{"compound": "triclinic Ni4CrCl10", "space_group": "P-1", "method": "a test of r2SCAN+U+rVV10's magnetic order (no splitting calculated)", "mean AM spin splitting at the HSE06 level [eV]": 0.000}
{"compound": "KCo2TeO6", "space_group": "P6322", "method": "r2SCAN+rVV10", "largest local moment [Bohr magnetons]": 2.54, "μ0M [T]": 0.00, "ferromagnetic stabilization energy relative to the lowest competing magnetic order [meV per magnetic atom]": -1}
{"compound": "rhombohedral NaZn4Sb3", "space_group": "R-3m", "method": "r²SCAN", "theoretical bandgap energy [eV]": 0.00}
{"compound": "monoclinic Rb2KCuCl6", "space_group": "P2_1/c", "method": "r2SCAN+rVV10", "largest local moment [Bohr magnetons]": 0.85, "μ0M [T]": 0.00, "ferromagnetic stabilization energy relative to the lowest competing magnetic order [meV per magnetic atom]": -3}